Simulation summary

When wurtzite-derived Zn$_{2}$PN$_{3}$ is calculated with PBEsol, the static permittivity is 10.8.
When Na$_{4}$RbCs$_{3}$Se$_{2}$Te$_{2}$ (space group I4mm, No. 107) is calculated with PBEsol, the static permittivity is 9.1.
We ran PBEsol on ordered Sr$_{0.5}$Ca$_{0.5}$S$_{2}$ (space group P2/c, No. 13) and found that its static permittivity is 11.1.
We ran r2SCAN on θ-aluminum(III) oxide (-0.5% uniaxial strain along [010]) and found that its static permittivity is 8.3. Experimentally, unstrained Al2O3 (phase not stated) has a static permittivity of 9.
When Lu$_{2}$OSeF$_{2}$ (space group R$\bar{3}$m, No. 166) (+1% biaxial strain in the (11-20) plane) is calculated with r2SCAN, the static permittivity is 15.7.
When pyrite-type silicon(IV) oxide (space group Pa$\bar{3}$, No. 205) (at 3 GPa) is calculated with r2SCAN, the static permittivity is 14.0. When SiO2 (amorphous, fused quartz) at ambient pressure is measured, the static permittivity is 3.78 (at 1 kHz).
When NbTaBi$_{2}$O$_{8}$ (space group P2, No. 3) is calculated with PBEsol, the static permittivity is 46.3.
When ZnCdMg$_{2}$O$_{4}$ (space group I$\bar{4}$2m, No. 121) (+1.6% biaxial strain in the (001) plane) is calculated with r2SCAN, the static permittivity is 7.5.
When BaSi$_{4}$O$_{9}$ (space group C2, No. 5) is calculated with PBEsol, the static permittivity is 10.8.
We ran r2SCAN on MgCd3TeS2Se (space group Pm) and found that its static permittivity is 9.0.
We ran PBEsol on ordered ZnSe$_{0.25}$Te$_{0.75}$ (space group I$\bar{4}$2m, No. 121) (remark: doubtful) and found that its static permittivity is 11.4.
When BeNa$_{2}$GeSe$_{3}$S (space group P1, No. 1) is calculated with r2SCAN, the static permittivity is 9.3.